According to GGA-PBEsol, Ba2 Co1 O2 Se2 Zn1 (P3m1, No. 156) (remark: not the ground state) has a volume of 22 Å³/atom.
At the GGA-PBEsol level, In1 Lu1 Pd4 (F-43m, No. 216) shows a volume of 17 Å³/atom.
According to GFN1-xTB (tight binding), Ge1 Si3 (P3m1, No. 156) ((0001)-plane biaxial strain: -2.4%) has a volume of 22 Å³/atom.
At the HSE level, Al1 Cd1 Cr1 F6 (P312, No. 149) shows a net magnetic moment of 0.3 μB/atom.